Simulation summary

the reaction 5 Ti(CH3)2Cp2(g) + 6 Si2Cl6(g) + 20 H2(g) → Ti5Si3(s) + 9 SiCl4(g) + 30 C2H4(g) was studied in optB88-vdW//rev-vdW-DF2 (remark: this method missed its lab check, putting depositions too far uphill), where its electronic energy change of the reaction, ΔE equals 6.95 eV, its Gibbs free energy of reaction at 200 °C and 1 bar partial pressure of each gas equals 0.22 eV, its Gibbs free energy of reaction at 300 °C and 1 bar partial pressure of each gas equals -1.61 eV and its Gibbs free energy of reaction at 400 °C and 1 bar partial pressure of each gas equals -3.31 eV.
An O atom (bonded to 1 In and 4 Zn at 1.96 to 2.46 Å) in amorphous In-Zn mixed oxide with a molar In-to-Zn ratio of 1:2 (defect-free, quenched sample 3) was studied in LAK on r2SCAN geometries (remark: such values missed their lab check; a learned potential made the glass), where its ¹⁷O QCC (C_Q) equals 1.16 MHz.
Within LAK on r2SCAN geometries, a Ga atom (bonded to 6 O at 1.91 to 2.10 Å) in glassy Ga2O3 (defect-free, quenched sample 5) (remark: such values missed their lab check; a learned potential made the glass) is found to have a gallium-71 quadrupolar coupling C_Q of 8.5 MHz.
Within rev-vdW-DF2//r2SCAN+rVV10, the etch step HF(g) → F (on 3 Zn) + H (on 1 O), with the surface's O-Zn parted (HF splitting its H-F bond, starting over Zn and O) on wurtzite ZnO(10-10) fluorinated to 11.9 F nm⁻² (1.34 nm² cell) (remark: not checked against measurements; a higher saddle may lie on the way; a lower path may exist; the saddle covers only a later part of the step; the saddle covers only part of the step; the surface is metastable, as it has a lower form) is found to have an activation energy of the reverse reaction of 0.08 eV.
A defect pair of substitutional Zn on the Al site and substitutional Y on the Al site in alpha-alumina (R-3c, #167) (charge +1, spin 1, about C1 symmetry, nucleus: O with 2 Al at 1.89 to 1.91 Å, 1 Zn at 2.05 Å and 1 Y at 2.12 Å, 2.61 Å from the atom with the most spin) was studied in DD-PBE0 on HSE06 geometries (remark: the sign means little, as η is near 1), where its eQV_zz/h at the ¹⁷O nucleus equals -3.44 MHz.
Within HSE06-D3(BJ), the band of the O-H stretch of OH bonded to Si (one mode per cell) at the reacting site after the step O-H* + SiMe3(NMe2) → O-SiMe3* + HNMe2 on (101)-oriented alpha-cristobalite SiO2 with 4.9 Q3 Si-OH surface sites per nm² (1.6 nm² cell) (remark: the product may have lower forms) is found to have a ⟨d⟩ of the stretching bonds of 0.958 Å.
a vacant C site near the interface of SiO2 on 4H-SiC(11-20) (0.7 Å into the 4H-SiC from interface 1, at a site bonded to 4 Si) was studied in r²SCAN (remark: one site in one model; includes a wider rearrangement of the stack; the same calculation in HSE06 missed its lab check), where its Et − Ev (-1/-2), 4H-SiC equals 2.57 eV.
An In atom (bonded to 3 C, and to O of the surface) of intact adsorbed InMe3 on (OH + H)/AlN(10-10) (one Al-OH bond per top Al, one N-H bond per top N) (coverage 1.08 per nm²) was studied in PBEsol ΔSCF on r2SCAN+rVV10 geometries (remark: not checked against measurements; the surface is metastable, as it has a lower form), where its In 3d5/2 core-level shift vs. In bonded to 3 C in gas-phase TMIn equals -1.98 eV.
Within rev-vdW-DF2, MoH2Cp2 adsorbed on Mo/Si-terminated tetragonal MoSi2(110) is found to have an adsorption-induced change in zero-point energy of -0.1 eV, a Bader charge on the adsorbate (net) of -0.57 e, a ΔΦ (after minus before adsorption) at one adsorbate per 1.61 nm² of -0.47 eV and an ω_max of the adsorbate (harmonic) of 3152 1/cm.
Within DD-PBE0 on HSE06 geometries, a defect pair of substitutional In on the Ga site and substitutional Cd on the Ga site in gallium nitride (charge 0, spin 1/2, about Cs symmetry, nucleus: Ga with 4 N at 1.94 to 1.95 Å, 4.36 Å from the atom with the most spin, mean of 2 alike) is found to have a ⁶⁹Ga quadrupolar coupling constant CQ of 2.45 MHz and a site spin magnetisation (Voronoi-cell integration) of 0.000 electrons.
Interstitial Pd in Zr (P63/mmc) was studied in r²SCAN (remark: not checked against measurements), where its heat of solution of Pd from bulk palladium equals 0.79 eV.
Pca2₁ HfO2 with 12.5% Y on cation sites, compensated by vacancies on 3.12% of O sites (clamped to the polar phase's (001) plane at 0% biaxial strain, in its own lowest orientation, one quasi-random Hf28Y4O62 cell) was studied in r2SCAN+rVV10 (remark: not checked against measurements), where its shortest pseudocubic lattice parameter equals 5.057 Å, its second-longest pseudocubic lattice parameter equals 5.110 Å and its length of the longest pseudocubic cell edge equals 5.244 Å.